First-principles data

formula & symmetry & case & theory & vacuum work function [eV] \\
\hline
tetragonal Ag2Sc & I4/mmm, no. 139 & (001) facet, 9.0 Å thick film & LDA & 4.8 \\
Li2AuGa & F-43m & (110) surface, 4.4 Å film & r²SCAN & 3.1 \\